We ran RPBE//r2SCAN+rVV10 on restructured C54 TiSi₂(001) with 15.3 F nm⁻² adsorbed on the initially bare surface (1.57 nm² supercell) (remark: a rebuilt layer, which a real surface needn't reach) and found that its work function is 5.33 eV and its work-function difference, modified minus unmodified surface is 1.03 eV.
We ran RPBE//r2SCAN+rVV10 on the reaction Hf* + F* + CH3SH(g) → Hf(SCH3)* + HF(g) at a top Hf atom (originally bonded to 6 F; already out on the surface, 6.3 Å from its lattice site) on HfO₂(1̄11) (monoclinic, fluorinated surface, 18.3 F/nm²) (with surface reconstruction, 1.31 nm² surface cell) (remark: not checked against measurements; the surface has many rebuilt forms, and lower ones may exist; the surface is metastable, as it has a lower form) and found that its energy change on ligand uptake is 2.18 eV.
We ran ωB97M-V/C-PCM//B3LYP-D4 on the aqueous reaction Si(CH3)2(OSiH3)(CH2CH2CF3) + H2O → Si(OH)(CH3)2(CH2CH2CF3) + SiH3(OH) (undissociated molecules at 1 mol/L in pure water, no explicit solvent) (remark: checked against only a few measurements) and found that its ΔG_rxn at 25 °C is 9.5 kJ/mol.
We ran RPBE//rev-vdW-DF2 on the surface reaction SiHCl₃* → SiHCl₂* + Cl* on the (110) face of CsCl-type RuSi with mixed Ru–Si termination and 6.2 preadsorbed CO per nm² (supercell area of 0.97 nm²) (remark: the surface itself rearranges; DFT didn't follow the whole path) and found that its reverse activation energy relative to the separately adsorbed products is 2.09 eV.